First-principles data

Compound, Case, Method, Remark, Gibbs energy of reaction at 25 °C [kJ/mol]
reaction SiF(CH3)2(OSiH3) + H2O → SiF(OH)(CH3)2 + SiH3(OH) in aqueous solution, "purely implicit solvation in pure water, undissociated molecules at 1 M", ωB97M-V/C-PCM//B3LYP-D4, checked against only a few measurements, 5.5